Calculated properties

Calculations on Mg5Pd10Si16 (F-43m) with r2SCAN meta-GGA yield a bulk modulus B of 124 GPa. Calculations on Nb6Mg3O11 (P-3m1) with HSE06 hybrid DFT yield a calculated minimum direct energy gap of 1.68 eV.